Computed values

In3HfF7 (space group Cm) by DFT (r2SCAN) → ⟨V_Bader⟩(In) 31.0 Å3, ⟨V_Bader⟩(Hf) 9.8 Å3, ⟨V_Bader⟩(F) 16.4 Å3
Ag8SeCl6 (space group R-3) by DFT (r2SCAN) → electron effective mass 0.24 m_e
HfTi2O6 (hafnium titanium oxide) (space group No. 12) by hybrid DFT (HSE06) → calculated lowest direct bandgap 4.89 eV, calculated band gap with SOC 4.69 eV, calculated smallest same-k valence-to-conduction gap with SOC 4.88 eV
Cs3H2I3 (space group P-1) by r2SCAN+rVV10 → enthalpy of formation -1.30 eV atom⁻¹
SnAs4Se7 (space group No. 164) by r2SCAN+rVV10 → bulk modulus 41 GPa
La2Fe3IrGe4 (lanthanum iron iridium germanide) (space group No. 115) by DFT (r2SCAN) → average partial charge on lanthanum by Bader partitioning 1.52 e, average partial charge on iron by Bader partitioning 0.23 e, average partial charge on iridium by Bader partitioning -1.14 e, average partial charge on germanium by Bader partitioning -0.65 e
YPu2I6 (yttrium plutonium iodide) (space group No. 12) by r2SCAN+rVV10 → Pu local moment 5.48 μB
NiInS2 (space group Cc) by DFT (r2SCAN) → Ni local moment 0.88 μB